quartz (SiO₂) (P3₂21, no. 154), Si-site vacancy (V_{Si}), net magnetization 1 μB (q = -3), 0 μB (q = -4), metastable geometry for q = -4
functional: HISS
remark: an unsure charge correction; from an extrapolated curve; such values missed their lab check
E(q = -3, Req of q = -4) − E(q = -3, Req of q = -3): 2.49 eV

TiN(100) (clean surface), reaction [C6H6N]* + Ru(tmm)(CO)3 → [C6H6N]Ru(tmm)(CO)2* + CO (Ru(tmm)(CO)3 = tricarbonyl(trimethylenemethane)ruthenium) at a full inhibitor layer of aniline (bound by aniline → C6H6N* + ½ H2; 4.5 per nm²), less one molecule per cell,, 1.78 nm² supercell
functional: r²SCAN+rVV10
remark: not checked against measurements; an unconfirmed saddle
energy of the transition state with respect to the separated reactants: 1.88 eV
activation barrier relative to the adsorbed state: 2.31 eV

dissociation of adsorbed CH₃NC(CH₂)NCH₃ into adsorbed CH₃NCNCH₃ and CH₂ on the Si-terminated CoSi₂(111) surface
functional: rev-vdW-DF2
remark: this method missed its lab check; no saddle, as the path falls straight to the products
energy barrier of the proposed pathway from the adsorbed reactant: 1.21 eV

B replacing Si at the (110) twin boundary in NiSi with the MnP structure, areal solute density 1/0.68 nm⁻²
functional: DFT (PBEsol)
remark: not checked against measurements
lowest segregation energy, referenced to a substitutional site in bulk NiSi (negative values favour segregation): -0.40 eV

cadmium-doped wurtzite ZnS (25% of cation sites), zero stress, single Zn₃₆Cd₁₂S₄₈ SQS, monodomain state
functional: DFT (PBEsol)
remark: not checked against measurements
piezoelectric constant e33: 0.25 C m⁻²
piezoelectric constant e31: -0.18 C m⁻²
piezoelectric constant e15: -0.13 C m⁻²
thin-film piezoelectric stress constant e31,f (clamped): -0.27 C m⁻²

amorphous Al₂O₃ surface with an OH density of 7.2 nm⁻², etch step *Al + *OH + HF(g) + NH3(g) → *Al-F + H2O(g) + NH3(g) (HF turning OH into H2O, with NH3 as the proton's relay), 1.11 nm² surface cell
functional: rev-vdW-DF2//r²SCAN+rVV10
remark: not checked against measurements; a barrierless path may exist; one patch of a glass that a learned potential made; the surface is metastable, as it has a lower form
Ea from the adsorbed state: 0.34 eV
ETS − E_separated reactants: -1.27 eV
reverse activation barrier relative to the adsorbed products: 0.40 eV
overall barrier including desorption (largest rise from any state to a later one): 1.05 eV

Al(NMe2)3 adsorbed on fluorinated monoclinic HfO2(-111), with 18.3 F per nm², coverage 0.76 × 10¹⁴ cm⁻², molecular state
functional: ωB97M-V//r²SCAN+rVV10
remark: not checked against measurements; counts from the monomer, though the vapour can be largely dimers; the surface is metastable, as it has a lower form; a bond of the surface opens
adsorbate binding energy Eb (more negative = stronger binding): -2.02 eV

CH₃F adsorbate on Mo(110)
functional: rev-vdW-DF2
remark: this method missed its lab check
adsorption energy ΔE_ads (exothermic negative): -0.34 eV
formation energy relative to CH₄(g), HF(g) and H₂(g): 0.77 eV

elementary step SiHF₃* + * → SiHF₂* + F* on W(110)
functional: optB88-vdW//rev-vdW-DF2
remark: not checked against measurements
reaction energy with each species adsorbed separately: -1.09 eV

Mo(NH₂)(OH) bound to the (001) face of β-Mo₂N terminated by both molybdenum and nitrogen
functional: RPBE//rev-vdW-DF2
remark: the same calculation in rev-vdW-DF2 missed its lab check; the program warned about an electronic state
ΔE_form (ref. Mo(s), NH₃(g), H₂O(g), H₂(g)): -0.56 eV

loss of one Br atom from adsorbed CH₃Br to the surface, forming CH₃* and Br*, on Al-terminated Al₃Ti(110)
functional: optB88-vdW//rev-vdW-DF2
remark: not checked against measurements
reaction energy with each species adsorbed separately: -1.47 eV

intermediate of the Al(OH)₂(H₂O)-NHAl(OH)₂(H₂O) + HCl reaction (AlN cluster model, Al–N cleavage, in water), 3 further explicit waters, etchant at 1 mol/L, its parts already together, a path on which the metal first binds the new group; at this point: with the bond whole and a new group other than water on the metal
functional: ωB97M-V/SMD//B3LYP-D4
Wiberg bond order between the central Al and the leaving N: 0.46
central Al atomic charge (IAO): 1.35 e
IAO charge q(N) of the leaving atom: -1.05 e
Al–Cl Wiberg index for the newly created bond: 0.75

amorphous InGaZnO₄ surface with an OH density of 6.9 nm⁻², reaction O-H* + TiCl4 → O-TiCl3* + HCl (first ligand exchange), 1.16 nm² surface cell
functional: ωB97M-V//r²SCAN+rVV10
remark: not checked against measurements; one patch of a glass that a learned potential made; other bonds change too
overall reaction energy, from separated reactants to separated products: -1.47 eV
reaction energy from separated reactants to adsorbed products, before desorption: -1.55 eV
product desorption energy: 0.08 eV

surface reaction C₂H₅* → C₂H₄* + H* on the Al-terminated γ-TiAl(110) surface
functional: RPBE//rev-vdW-DF2
remark: not checked against measurements
reaction energy with each species adsorbed separately: 0.82 eV

cubic Sc₂O₃, O-site vacancy paired with a C-on-O substitution (V_{O}–C_{O}), in the lowest-energy configuration along its migration path
functional: hybrid DFT (HSE06)
remark: a rival form or path lies close; not checked against measurements
lowest principal value of the force dipole tensor at defect charge q = 0 (positive when it dilates the crystal): -10.3 eV
P2 (q = 0), elastic dipole tensor eigenvalue with P1 ≤ P2 ≤ P3 (positive for expansion): 1.8 eV
highest principal component of the elastic dipole tensor, P_max (charge state 0, positive for expansion of the host): 7.0 eV

the aqueous cleavage of the Ge-O bond of Ge(OH)3-OGe(OH)3 (a cluster model of GeO2) by HF with H3O⁺, 3 further explicit waters, etchant at 1 mol/L, its parts already together, associative path
functional: ωB97M-V/C-PCM//B3LYP-D4
remark: this method missed its lab check
Gibbs free energy barrier at 25 °C (largest rise from the reactants or any preceding minimum): 52.1 kJ/mol
base-10 logarithm of the per-bond Eyring rate in s⁻¹ at 25 °C and a pre-associated etchant concentration of 1 mol L⁻¹: 3.7

wurtzite AlN with 4.17% Ca and 4.17% Hf on the cation sublattice, unstressed, one Al₄₄Ca₂Hf₂N₄₈ SQS, uniform polarity inversion across the flat-layer hexagonal state
functional: HSE06 on r²SCAN+rVV10 geometries
computed Eg (at the transition state): 4.05 eV

elementary step AlHCl* + * → AlCl* + H* on Co(0001)
functional: harmonic transition-state theory on optB88-vdW//rev-vdW-DF2
remark: the same calculation in rev-vdW-DF2 missed its lab check on barriers; the saddle is mainly another motion than the bond's breaking
log10 of the forward rate constant in s⁻¹ at 200 °C: 10.8
log10 of the forward rate constant in s⁻¹ at 300 °C: 11.2
log10 of the forward rate constant in s⁻¹ at 400 °C: 11.4
log10 of the reverse reaction rate per site in s⁻¹ at unit coverages and 300 °C: 4.8

unpassivated silicon (100) in the p(2×2) tilted-dimer structure, Si atom (in Cl2HSi; bonded to H and 2 Cl, and to Si of the surface) of reacted SiHCl3 (split into Cl2HSi (on Si) and Cl (on Si)), surface concentration Γ = 0.85 nm⁻²
functional: PBEsol ΔSCF on r²SCAN+rVV10 geometries
remark: its lab check passed, but had no case like this; other products may be lower
Si 2p3/2 BE (vs. E_vac of the adsorbate-free surface, one-point calibration to experiment): 106.61 eV
binding energy offset of the silicon 2p3/2 photoemission peak from the substrate's own peak: 2.27 eV

a-InGaZnO (In:Ga:Zn = 1:1:4) with one O atom replaced by N, threefold O site in the pristine host, with Ga at 1.83 Å, Zn at 1.98 Å and In at 2.05 Å
functional: DFT (r2SCAN)
remark: a learned potential made the glass; not checked against measurements, and a related check on crystals missed; the RPA puts such levels lower in energy; one site in one model
(1+/1-) thermodynamic transition level below the conduction band edge: 0.34 eV

clean (0001) surface of ruthenium, RuO4 adsorbed on a full inhibitor layer of 1,3-dimethylimidazol-2-ylidene (bound by IMe → C5H7N2* + ½ H2; 3.8 per nm²), 1.57 nm² supercell
functional: optB88-vdW//r²SCAN+rVV10
remark: not checked against measurements; the adsorbed precursor is ionized, so this holds only at about one per cell
ΔE_ads for the molecularly adsorbed state (negative = stable): -2.10 eV

gas-phase dissociative electron attachment e⁻ + InMe3(OH2) → InMe2(OH2) + CH3⁻
functional: PBE0-D3(BJ)//ωB97X-D3(BJ)
remark: not checked against measurements
Eth (thermochemical, 0 K): 2.76 eV

Ti on Si sites of the (113) twin boundary in the C54 polymorph of TiSi₂, 2.79 nm⁻² solute, setting a < b < c
functional: LAK + Landauer transport
remark: the same calculation in r2SCAN missed its lab check on pure metals' clean boundaries; may not be converged
solute-induced increase in specific grain boundary resistance: 0.17 fΩ m²
specific resistance: 1.83 fΩ m²
average electron reflection coefficient: 52.5 %
area-normalized Landauer conductance: 0.2867 ×10¹⁵ S/m²

amorphous In-Ga-Zn oxide (In:Ga:Zn = 5:1:3), O atom (of a hydroxyl; neighbours In at 2.14 Å (which has 5 O), In at 2.20 Å (6 O), In at 2.60 Å (5 O); H at 1.000 Å; 1.0 Å from the defect) at an O vacancy holding two H (charge +2; as one H on metal and a hydroxyl; the missing O was bonded to 3 In and 1 Zn; nearest metals In at 2.1 Å, In at 2.1 Å, In at 2.6 Å, Zn at 2.7 Å and In at 3.6 Å)
functional: LAK ΔSCF on r²SCAN geometries
remark: a learned potential made the glass; includes a lasting rearrangement of the glass; without the cell's charged background, about 0.2 eV higher per unit of positive charge
XPS chemical shift ΔEb of the O 1s level relative to its mean in the defect-free film: 1.10 eV

amorphous In-Ga-Zn oxide (In:Ga:Zn = 4:1:1), O atom (neighbours Zn at 1.94 Å (which has 4 O), Zn at 1.95 Å (4 O), In at 2.10 Å (5 O), In at 2.38 Å (6 O); 2.38 Å from the defect) at interstitial H (charge 0; as H on metal; nearest metals Zn at 2.0 Å, In at 2.2 Å, Zn at 2.6 Å, In at 2.8 Å and In at 3.1 Å)
functional: DFT (r2SCAN)
remark: a learned potential made the glass; the structure isn't a minimum in HSE06; this form is never the stable one in HSE06
A_iso(¹⁷O): -17.9 MHz
principal value of A(¹⁷O) with the smallest magnitude: 0.6 MHz
intermediate-magnitude principal component of the oxygen-17 hyperfine interaction: 0.6 MHz
¹⁷O hyperfine principal value (largest in magnitude): -54.8 MHz

otherwise clean Ge(001) surface in its 2×1 reconstruction under −1.5% in-plane strain, reaction H* + H* → H2(g) (recombinative desorption) at the two atoms of one dimer (Ge-H and Ge-H), 2.48 nm² surface cell
functional: r²SCAN+rVV10
remark: this method missed its lab check on barriers; a higher saddle may lie on the way; other bonds change too; the surface rearranged as it relaxed
forward activation energy: 1.97 eV
Ea,rev (from adsorbed products): 0.82 eV

TaF⁻ formation by electron attachment to gas-phase TaFCl with loss of a neutral chlorine atom
functional: CCSD(T)//ωB97X-D3(BJ)
remark: not checked against measurements; a ground state's spin is unsure
Eth (thermochemical, 0 K): 4.28 eV

AlH2(CH2CHCH2) adsorbed on Al/Ni-terminated NiAl(110)
functional: rev-vdW-DF2
minimum adsorbate–surface Al–Ni distance: 2.39 Å
nearest-neighbor distance from adsorbate Al to surface Al: 2.62 Å
minimum adsorbate–surface H–Al distance: 1.78 Å
minimum adsorbate–surface H–Ni distance: 1.56 Å
intra-adsorbate Al–C bond length: 2.00 Å
max. C-C bond length (adsorbate): 1.48 Å

dissociative ionization of gas-phase GeI₂ by electron impact to give GeI⁺ + I + 2e⁻
functional: CCSD(T)//ωB97X-D3(BJ)
remark: not checked against measurements
Eth (thermochemical, 0 K): 9.77 eV

gas-phase reaction SeI → Se + I
functional: PBE0-D3(BJ)
remark: spin-orbit coupling is treated only roughly
Se-I bond length to the leaving ligand in the reactant: 2.440 Å
overall Wiberg-Mayer bond order between the leaving ligand and the rest of the complex: 1.29
compliance-based force constant of the bond that breaks: 226 N/m
atoms-in-molecules (AIM) charge on the leaving ligand in the reactant: 0.04 e
De to unrelaxed fragments: 230 kJ/mol

surface reaction MoI₄* + SiI₃* ⟶ MoI₃* + SiI₄* on the Si-terminated Mo₅Si₃(110) slab
functional: RPBE//rev-vdW-DF2
remark: this method puts whole depositions too far uphill
reaction energy with each species adsorbed separately: -1.65 eV

orthorhombic-phase (100) Hf₀.₅Zr₀.₅O₂ on top of a-SiO₂, Zr atom (bonded to 6 O at 2.08 to 2.56 Å; 1.7 Å from the defect's centre; 6.3 Å into the orthorhombic Hf0.5Zr0.5O2 from the interface) at an O vacancy (charge -2; 5.7 Å into the orthorhombic Hf0.5Zr0.5O2 from the interface) in a stack
functional: PBEsol ΔSCF on HSE06 geometries
remark: atoms' shifts narrowly missed their lab check; one small model of the interface; the alloy is an ordered stand-in
core-level Zr 3d binding-energy shift (relative to the mean line inside the orthorhombic Hf0.5Zr0.5O2 without the defect): -2.00 eV
initial-state part of the Zr 3d shift (relative to the mean line inside the orthorhombic Hf0.5Zr0.5O2 without the defect): -1.02 eV
final-state term of ΔEB(Zr 3d) relative to the mean EB inside defect-free orthorhombic Hf₀.₅Zr₀.₅O₂: -0.98 eV